{"formula": "TiWC₂", "sg": "P4/mmm, no. 123", "xc": "revPBE", "atomic volume [Å³ per atom]": 10.4}